Computed values

We ran a mean-field microkinetic model on RPBE//rev-vdW-DF2 (worse than guessing on published processes) on thermal ALD of Mo on Mo(321) from Mo((CH3)3CN)2(N(CH3)2)2, then O2, then H2 (doses: 10 Pa for 2 s then 100 Pa for 10 s then 100 Pa for 10 s, with 5 s purges) (remark: this model missed its lab check; every site acts as a step edge in the model; the model has no sink for the precursor's carbon, so any that stays limits growth; saturation is unsure, as dense layers rebuild the surface; no growth of Mo, with solid Mo4O11 favoured; that may be false, as this functional puts deposition too far uphill) and found that its net growth per cycle of molybdenum at a deposition temperature of 100 °C is 0.00 atoms/nm², its net growth per cycle of molybdenum at a deposition temperature of 200 °C is 0.00 atoms/nm² and its net growth per cycle of molybdenum at a deposition temperature of 300 °C is 0.00 atoms/nm².